* indium gallium oxide (amorphous, 2 In per 1 Ga), Ga atom (bonded to 6 O; 3.60 Å from the defect) at an O vacancy (charge 0; the missing O was bonded to 2 In and 1 Ga; nearest metals Ga at 1.5 Å, In at 1.9 Å, In at 2.4 Å, In at 3.2 Å and Ga at 3.3 Å): r²SCAN (remark: such values missed their lab check; a learned potential made the glass) ⁷¹Ga QCC (C_Q) 19.6 MHz, ηQ 0.85
* CH3O adsorbed on Ru(10-15) precovered with 5.9 C2H5 per nm², 1.35 nm² cell: rev-vdW-DF2 (remark: this method missed its lab check on clean surfaces; the layer rearranges into a higher form than its reference, and a lower one may exist; the layer has a lower arrangement that the search missed; the search may have missed a lower arrangement of the layer) formation energy relative to CH4(g), H2O(g) and H2(g) 0.89 eV, change in adsorbate binding energy from the clean surface (positive = weakened, negative = strengthened) 0.92 eV